Simulation summary

With PBEsol+SOC, we obtain for CoNiAgAl3 (P4mm) (remark: doubtful: it includes the strain energy of another functional's geometry) a ΔE relative to the I4/mmm ordered structure (100% unlike pairs) of -13.20 meV atom⁻¹.